First-principles data

a 6-layer stack of WSe2 in AbA CaC AbA BcB AbA BcB stacking, sites lettered from the bottom, anions in capitals
functional: HSE06 on r2SCAN+rVV10 geometries
remark: not checked against measurements
share of the conduction band minimum on layer 5 from the bottom: 11 %
share of the conduction band minimum on layer 6 from the bottom: 3 %

a 6-layer stack of WS2 in AbA BcB AbA BcB CaC AbA stacking, sites lettered from the bottom, anions in capitals
functional: HSE06 on r2SCAN+rVV10 geometries
remark: not checked against measurements
share of the conduction band minimum on layer 5 from the bottom: 0.00 %
share of the conduction band minimum on layer 6 from the bottom: 0.00 %